DFT results

| formula | symmetry | system | functional | remark | isotropic ⁶⁷Zn hyperfine coupling a [MHz] | axial ⁶⁷Zn hyperfine coupling b (A∥ = a + 2b) [MHz] |
|---|---|---|---|---|---|---|
| wurtzite ZnO | P63mc | C on O's site, charge -1, spin 1/2, about C1 symmetry, nucleus: Zn with 1 C at 1.97 Å and 3 O at 2.00 to 2.04 Å, 1.97 Å from the atom with the most spin | PBEsol on HSE06 geometries | the isotropic part lacks core polarization | 41.6 | 6.23 |
| InGaZnO₄ | P2/m, #10 | aluminum-nitrogen pair (AlGa–NO), Ga and Zn ordered in rows, charge +2, spin 1/2, on the O site with 2 Ga and 2 Zn at a mean 1.99 Å, about Cs symmetry, nucleus: Zn with 3 O at 1.97 to 1.98 Å and 1 N at 2.12 Å, 2.12 Å from the atom with the most spin, mean of 2 alike | r²SCAN on HSE06 geometries | the isotropic part lacks core polarization | 14.8 | 5.20 |
| diamond cubic Si | - | substitutional zinc (ZnSi), charge -1, spin 1/2, about Cs symmetry, nucleus: Zn with 4 Si at 2.35 to 2.50 Å, part of the defect, 2.5 Å from the atom with the most spin | HSE06 | the isotropic part lacks core polarization | -15.7 | 10.6 |